Simulation summary

Compound & Symmetry & Theory & Permittivity at 633 nm (ε1) & Permittivity at 633 nm (ε2) \\
\hline
Hf3RhN & Cmcm & r²SCAN & -0.12 & 18 \\
SrCuIn2 & Cmcm & r²SCAN & 0.22 & 21 \\